First-principles data

Calculations on the nickel interstitial (Ni$_\text{i}$) in Mg$_2$C (Fm-3m, cubic) with r2SCAN, against HSE06's band edges yield an energy separation between the deepest defect level and the nearest band edge of 0.64 eV.
Calculations on interstitial Be in Mg3HgS4 (P-43m) with r2SCAN, against HSE06's band edges yield an energy separation between the deepest defect level and the nearest band edge of 0.57 eV.
Calculations on a substitutional lithium impurity at the zinc site (Li$_\text{Zn}$) in HgZn$_2$Se$_3$ (Cc, monoclinic) with a hydrogen-like model (on r2SCAN+rVV10's band mass) (remark: a hydrogen-like estimate) yield an energy separation between the deepest defect level and the nearest band edge of 0.04 eV and a depth of the impurity acceptor level above the top of the valence band of 0.04 eV.
With r2SCAN+rVV10, against HSE06's band edges, we obtain for the iron interstitial (Fe$_\text{i}$) in ordered InAs$_{0.75}$P$_{0.25}$ (Pmm2, orthorhombic) an energy separation between the deepest defect level and the nearest band edge of 0.18 eV.
Calculations on the zinc interstitial (Zn$_\text{i}$) in La$_2$W$_2$O$_9$ (P-1, triclinic) with r2SCAN, against HSE06's band edges yield an energy separation between the deepest defect level and the nearest band edge of 0.97 eV.
Calculations on the iron interstitial (Fe$_\text{i}$) in Y$_4$C$_7$ (P2$_1$/c, monoclinic) with r2SCAN, against HSE06's band edges yield an energy separation between the deepest defect level and the nearest band edge of 0.15 eV.
Calculations on interstitial Mg in Y3AlO6 (Cmc21) with r2SCAN, against HSE06's band edges yield an energy separation between the deepest defect level and the nearest band edge of 1.51 eV.
With r2SCAN, against HSE06's band edges, we obtain for interstitial Co in Mg2Ti3O8 (P63mc) an energy separation between the deepest defect level and the nearest band edge of 2.14 eV.
With r2SCAN, against HSE06's band edges, we obtain for interstitial Cu in wurtzite ZnO (P63mc) an energy separation between the deepest defect level and the nearest band edge of 0.58 eV.
Calculations on the nitrogen interstitial (N$_\text{i}$) in CdSb$_2$ (I4$_1$22, tetragonal) with r2SCAN+rVV10, against HSE06's band edges yield an energy separation between the deepest defect level and the nearest band edge of 0.12 eV.
With r2SCAN+rVV10, against HSE06's band edges, we obtain for a substitutional nitrogen impurity at the oxygen site (N$_\text{O}$) in C$_5$H$_8$O$_4$ (P2$_1$/c, monoclinic) an energy separation between the deepest defect level and the nearest band edge of 1.71 eV, an acceptor ionization energy ΔE$_A$ from the valence band edge of 3.12 eV, a classical carrier capture barrier ΔE$_b$ of 2.65 eV and an acceptor-related emission peak energy of 2.52 eV.
With r2SCAN+rVV10, against HSE06's band edges, we obtain for the hydrogen interstitial (H$_\text{i}$) in MgSc$_2$Te$_4$ (Fd-3m, cubic) an energy separation between the deepest defect level and the nearest band edge of 0.39 eV, a defect donor level below the conduction band edge of 0.39 eV, an acceptor ionization energy ΔE$_A$ from the valence band edge of 0.75 eV and a ΔE$_{form}$(H_i, q = +1) at the VBM of 1.16 eV.
Calculations on the hydrogen interstitial (H$_\text{i}$) in ordered Mg$_{0.5}$Zn$_{0.5}$SnAs$_2$ (I-4, tetragonal) with r2SCAN+rVV10, against HSE06's band edges yield an energy separation between the deepest defect level and the nearest band edge of 0.08 eV, a defect donor level below the conduction band edge of 0.08 eV, an acceptor ionization energy ΔE$_A$ from the valence band edge of 0.90 eV and a ΔE$_{form}$(H_i, q = +1) at the VBM of 0.94 eV.
With r2SCAN, against HSE06's band edges, we obtain for interstitial Al in BaSiO3 (R-3m) an energy separation between the deepest defect level and the nearest band edge of 2.32 eV.
Calculations on a substitutional lead impurity at the bismuth site (Pb$_\text{Bi}$) in Bi$_2$(SeO$_3$)$_2$(SeO$_4$) (C2/c, monoclinic) with r2SCAN, against HSE06's band edges yield an energy separation between the deepest defect level and the nearest band edge of 1.22 eV and an acceptor ionization energy ΔE$_A$ from the valence band edge of 1.22 eV.
Calculations on the aluminum interstitial (Al$_\text{i}$) in In$_2$Te$_5$(I) with r2SCAN+rVV10, against HSE06's band edges yield an energy separation between the deepest defect level and the nearest band edge of 0.66 eV.
With r2SCAN, against HSE06's band edges, we obtain for a substitutional platinum impurity at the manganese site (Pt$_\text{Mn}$) in 8-MnP$_4$ an energy separation between the deepest defect level and the nearest band edge of 0.30 eV.
With r2SCAN, against HSE06's band edges, we obtain for interstitial C in Sr12Al14O33 (I-4) an energy separation between the deepest defect level and the nearest band edge of 1.34 eV.
Calculations on a substitutional germanium impurity at the arsenic site (Ge$_\text{As}$) in ordered BeSn$_{0.5}$Si$_{0.5}$As$_2$ (I-4, tetragonal) with r2SCAN, against HSE06's band edges yield an energy separation between the deepest defect level and the nearest band edge of 0.26 eV and a depth of the impurity acceptor level above the top of the valence band of 0.26 eV.
With r2SCAN, against HSE06's band edges, we obtain for the aluminum interstitial (Al$_\text{i}$) in wurtzite SiC an energy separation between the deepest defect level and the nearest band edge of 1.03 eV.
Calculations on Zr on Mo's site in 3R-MoSe2 (R3m) with r2SCAN+rVV10, against HSE06's band edges yield an energy separation between the deepest defect level and the nearest band edge of 0.67 eV.
With r2SCAN+rVV10, against HSE06's band edges, we obtain for the aluminum interstitial (Al$_\text{i}$) in Ag$_2$MgGeSe$_4$ (I-4, tetragonal) an energy separation between the deepest defect level and the nearest band edge of 0.57 eV.
With r2SCAN, against HSE06's band edges, we obtain for a substitutional titanium impurity at the copper site (Ti$_\text{Cu}$) in Cu$_2$HgGeSeS$_3$ (Cm, monoclinic) an energy separation between the deepest defect level and the nearest band edge of 0.28 eV, a defect emission peak energy of 0.45 eV and a classical carrier capture barrier ΔE$_b$ of 0.25 eV.
Calculations on a substitutional boron impurity at the germanium site (B$_\text{Ge}$) in chalcopyrite MgGeAs$_2$ with r2SCAN, against HSE06's band edges yield an energy separation between the deepest defect level and the nearest band edge of 0.09 eV and a boron acceptor depth relative to the valence band edge of 0.09 eV.
Calculations on Ti on Pb's site in Pb4Zr3TiO12 (I4mm) with r2SCAN, against HSE06's band edges yield an energy separation between the deepest defect level and the nearest band edge of 0.82 eV.
With a hydrogen-like model (on r2SCAN's band mass), we obtain for Li on Be's site in ZnBeS2 (R3m) (remark: a hydrogen-like estimate) an energy separation between the deepest defect level and the nearest band edge of 0.16 eV and an acceptor ionization energy ΔE$_A$ from the valence band edge of 0.16 eV.
With r2SCAN+rVV10, against HSE06's band edges, we obtain for a substitutional antimony impurity at the tellurium site (Sb$_\text{Te}$) in Hg$_2$SiTe$_4$ (I-4, tetragonal) an energy separation between the deepest defect level and the nearest band edge of 0.30 eV, a defect donor level below the conduction band edge of 0.97 eV and an acceptor ionization energy ΔE$_A$ from the valence band edge of 0.30 eV.
Calculations on a substitutional phosphorus impurity at the sulfur site (P$_\text{S}$) in GaSBr$_7$ (Pc, monoclinic) with r2SCAN+rVV10, against HSE06's band edges yield an energy separation between the deepest defect level and the nearest band edge of 1.40 eV and a depth of the impurity acceptor level above the top of the valence band of 1.73 eV.
With r2SCAN+rVV10, against HSE06's band edges, we obtain for the aluminum interstitial (Al$_\text{i}$) in ordered GaSb$_{0.25}$As$_{0.75}$ (P-43m, cubic) an energy separation between the deepest defect level and the nearest band edge of 0.24 eV.
With r2SCAN, against HSE06's band edges, we obtain for Ag on Al's site in Ga3AlP4 (I-42m) an energy separation between the deepest defect level and the nearest band edge of 1.00 eV.
With r2SCAN, against HSE06's band edges, we obtain for the nitrogen interstitial (N$_\text{i}$) in kesterite-type Cu$_2$ZnGeTe$_4$ an energy separation between the deepest defect level and the nearest band edge of 0.08 eV.
Calculations on the hydrogen interstitial (H$_\text{i}$) in WSe$_2$ (P6$_3$/mmc, hexagonal) with r2SCAN+rVV10, against HSE06's band edges (remark: relaxed again to a volume 9% larger than its try's) yield an energy separation between the deepest defect level and the nearest band edge of 0.34 eV, a defect donor level below the conduction band edge of 0.34 eV, an acceptor ionization energy ΔE$_A$ from the valence band edge of 1.45 eV and a ΔE$_{form}$(H_i, q = +1) at the VBM of 0.94 eV.